{"compound": "CmPdCuSi₂", "space_group": "#119", "method": "DFT-r2SCAN", "total magnetic moment [μB per formula unit]": 0.00}
{"compound": "K₆Br₂Cl₃F", "space_group": "#12", "method": "r2SCAN+rVV10 shifted to the HSE06 gap", "refractive index in the long-wavelength limit": 1.55, "ε_inf": 2.42, "optical constant n at 589 nm": 1.57, "long-wavelength Δn": 0.004, "Δn(589 nm)": 0.005, "reciprocal dispersive power": 47}
{"compound": "RbZnAuSe2", "space_group": "Cmme", "method": "DFT-HSE06", "calculated band gap [eV]": 2.43}
{"compound": "CaCdUF₈", "space_group": "#119", "method": "r2SCAN+U", "Vzz(F) [×10²¹ V/m²]": -3.77, "electric field gradient asymmetry η at the fluorine nucleus": 0.95}
{"compound": "LaInO", "space_group": "P4/nmm", "method": "DFT-r2SCAN", "remark": "metallic, and in good metals electrons carry most of the heat", "B/G": 3.87, "longitudinal sound velocity vL [km s⁻¹]": 3.51, "shear wave velocity [km s⁻¹]": 1.54, "average elastic wave velocity vm [km s⁻¹]": 1.74, "θD [K]": 180, "amorphous limit of the lattice thermal conductivity [W/m·K]": 0.44}
{"compound": "WCr", "space_group": "#221", "method": "DFT-r2SCAN", "mean Bader basin volume V_Bader of W [Å³]": 16.6, "mean Bader basin volume V_Bader of Cr [Å³]": 10.7}
{"compound": "Mg6Pt", "space_group": "Cmcm", "method": "DFT-r2SCAN", "shear modulus [GPa]": 30.6, "modulus of elasticity in tension [GPa]": 77.7, "ν": 0.27, "density [g/cm3]": 3.96, "bulk modulus (K) [GPa]": 56.0, "universal anisotropy index A^U": 0.32}
{"compound": "TiNbCr₄", "space_group": "#216", "method": "DFT-r2SCAN", "N_3d(EF) of Ti in states/(eV·Ti atom)": 0.40, "N_4d(EF) of Nb in states/(eV·Nb atom)": 0.30, "N_3d(EF) of Cr in states/(eV·Cr atom)": 0.57}
{"compound": "Ag5CuS3", "space_group": "C2/m", "method": "DFT-r2SCAN", "mean Bader basin volume V_Bader of Ag [Å³]": 19.9, "mean Bader basin volume V_Bader of Cu [Å³]": 14.9, "mean Bader basin volume V_Bader of S [Å³]": 21.5}
{"compound": "ScHf3Zr6", "space_group": "C2/m", "method": "DFT-r2SCAN", "E_form [eV/atom]": 0.04}
{"compound": "SrSn₂Te₃", "space_group": "#71", "method": "r2SCAN+rVV10", "elastic modulus c11 [GPa]": 73.2, "elastic modulus c12 [GPa]": 5.2, "elastic modulus c13 [GPa]": 44.8, "elastic modulus c22 [GPa]": 117, "elastic modulus c23 [GPa]": 6.5, "elastic modulus c33 [GPa]": 75.9}
{"compound": "MgCo₆As₃P", "space_group": "#187", "method": "DFT-r2SCAN", "largest local spin moment inside an integration sphere [μ_B]": 0.91}
{"compound": "Zr3NiRhPtAl3", "space_group": "P-6", "method": "DFT-r2SCAN", "σ_abs/V for a small spherical nanoparticle in water at λ = 400–700 nm [μm²/μm³]": 13, "σ_abs/V for a small spherical nanoparticle in water at λ = 700–1350 nm [μm²/μm³]": 3.9}
{"compound": "Mn3Ga4", "space_group": "C2/m", "method": "DFT-r2SCAN", "shear modulus [GPa]": 38.7, "modulus of elasticity in tension [GPa]": 99.5, "ν": 0.29, "density [g/cm3]": 6.78, "bulk modulus (K) [GPa]": 76.9, "universal anisotropy index A^U": 1.9}
{"compound": "Rh₂PtB₂", "space_group": "#9", "method": "DFT-r2SCAN", "⟨q_Bader⟩(Rh) [e]": -0.06, "⟨q_Bader⟩(Pt) [e]": -0.32, "⟨q_Bader⟩(B) [e]": 0.22}
{"compound": "Rb₂BaZn₂O₄", "space_group": "#12", "method": "DFT-r2SCAN", "occupation n_2p per O atom": 5.4, "DOS-weighted average of E − E_VBM over occupied O 2p states [eV]": -1.46}